First-principles data

Compound & Space group & System & Method & Remark & Result & experimental value \\
\hline
PbIn$_{4}$P$_{4}$Se & R3m & lattice fixed to that of CdIn$_{4}$P$_{4}$Se & r2SCAN meta-GGA & - & frequency of the lowest Γ-point optical mode (negative values denote imaginary frequencies) -35.92 1/cm & - \\
mercury(II) selenide & P4$_{2}$/mnm & - & PBEsol+D3(BJ) & - & heat of formation -0.09 eV/atom & HgSe (sphalerite, F-43m): formation enthalpy = -59.413 kJ/mol, or -0.30789 eV/atom (298 K) \\
ordered Ge$_{0.625}$Si$_{0.375}$ & Cm & +1% (010) biaxial strain & DFT (PBEsol) & without LO-TO splitting & ω$_{max}$(Γ) 396 1/cm & - \\
alpha-PbO2-type SnO2 & Pbcn & +1.8% shear strain between [010] and [100] & r2SCAN meta-GGA & - & ε$_{s}$ 11.7 & unstrained SnO2 (cassiterite, P42/mnm): static permittivity = 14 (natural mineral, dielectric-liquid separation method) \\